O4PrTa in P2/c, no. 13
functional: r2SCAN meta-GGA
formation energy per atom: -3.49 eV/atom

magnesiochromite (Cr2MgO4), bands: r2scan
functional: constrained RPA (on r2SCAN's bands without spin)
constrained-RPA on-site interaction U for the frontier d manifold: 4.5 eV
cRPA Hund's coupling J for the frontier d bands: 0.52 eV
U/W (cRPA, frontier d bands): 2.42
ratio of the intersite electron-transfer energy cost to the hopping-induced orbital broadening: 3.57